DFT results

At the DD-RSH-CAM level, Mg on the Si site in silicon carbodiimide nitride (Aea2, no. 41) shows a distance from the Mg atom to its nearest neighbour, N (charge +4) of 1.92 Å, a displacement of the Mg atom from the lattice site (charge +4) of 3.65 Å, a distance from the Mg atom to its nearest neighbour, N (charge -1) of 1.93 Å, a displacement of the Mg atom from the lattice site (charge -1) of 0.34 Å, a distance from the Mg atom to its nearest neighbour, N (charge -2) of 1.95 Å and a displacement of the Mg atom from the lattice site (charge -2) of 0.21 Å.
According to r2SCAN-D4//ωB97X-D3(BJ), the gas-phase dissociative ionization e⁻ + Ge(NHMe)(NEtMe) → Ge(NHMe) + NEtMe⁺ (rearranged) + 2 e⁻ (remark: not checked against measurements) has a thermochemical threshold energy at 0 K of 8.19 eV.